pristine W(110), reaction Ta(NMe2)5 → Ta(NMe2)4* + NMe2* (Ta(NMe2)5 = pentakis(dimethylamido)tantalum) at a full inhibitor layer of bis(dimethylamino)dimethylsilane (bound by SiMe2(NMe2)2 → SiC4H12N* + C2H6N*; 1.3 per nm²), less one molecule per cell,, cell footprint 1.48 nm² by r²SCAN+rVV10 => transition-state Bader charge of the reacting W atom 0.29 e, transition-state Bader charge of the reacting Ta atom 2.22 e, transition-state Bader charge of the reacting N atom -1.19 e